DFT results

We ran transition-state theory on optB88-vdW//r2SCAN+rVV10 on MoCl5 adsorbed on a full inhibitor layer of pentanenitrile (bound by BuCN → C5H8N* + ½ H2; 2.7 per nm²) on bare W(110) slab (lateral cell area: 1.48 nm²) (remark: not checked against measurements; with estimated vibrations) and found that its molecular desorption activation energy from the local Arrhenius slope at 400 °C is 1.67 eV, its log10 of the rate constant for non-dissociative desorption in s⁻¹ at 250 °C is 2.6, its log10 of the rate constant for non-dissociative desorption in s⁻¹ at 400 °C is 6.2 and its log10 of the rate constant for non-dissociative desorption in s⁻¹ at 550 °C is 8.4.
We ran r2SCAN meta-GGA on a Zn atom (bonded to 4 O at 1.86 to 2.17 Å) in a-In-Zn-O (cation ratio In:Zn = 2:1) (melt-quench model no. 2, without defects) (remark: such values missed their lab check; a learned potential made the glass) and found that its ⁶⁷Zn quadrupole coupling constant (C_Q) is 43.4 MHz and its EFG tensor asymmetry is 0.63.
We ran r2SCAN meta-GGA on an O atom (of a hydroxyl; neighbours Ga at 1.97 Å (which has 5 O), Zn at 2.10 Å (4 O), Zn at 2.21 Å (4 O); H at 0.971 Å; 0.97 Å from the defect) at interstitial H (charge +1; as a hydroxyl; nearest metals Ga at 2.3 Å, Zn at 2.4 Å, Zn at 2.5 Å, Zn at 2.6 Å and In at 3.1 Å) in amorphous In-Ga-Zn oxide (In:Ga:Zn = 1:1:2) (remark: such values missed their lab check; a learned potential made the glass) and found that its ¹⁷O NMR quadrupolar coupling parameter C_Q is -5.54 MHz and its EFG tensor asymmetry is 0.42.
We ran r2SCAN meta-GGA on an O atom (neighbours Zn at 2.00 Å (which has 4 O), In at 2.09 Å (4 O), In at 2.15 Å (4 O), In at 2.64 Å (6 O); 2.75 Å from the defect) at an O vacancy (charge +1; the missing O was bonded to 4 In; nearest metals In at 2.2 Å, In at 2.3 Å, In at 2.4 Å and In at 2.7 Å) in amorphous In-Ga-Zn oxide (In:Ga:Zn = 10:1:1) (remark: not checked against measurements; a learned potential made the glass; it may ionize in a larger cell; this form is never the stable one in HSE06) and found that its contact hyperfine parameter for O-17 is -63.2 MHz, its principal ¹⁷O hyperfine coupling constant of smallest magnitude is -55.4 MHz, its ¹⁷O hyperfine coupling A$_{yy}$ (intermediate-magnitude principal value) is -56.4 MHz and its ¹⁷O hyperfine principal value (largest in magnitude) is -77.6 MHz.